{"compound": "lithium aluminum carbide (LiAlC)", "space_group": "#216", "method": "DFT-PBEsol", "linear birefringence (e-ray index minus o-ray index)": 0.000}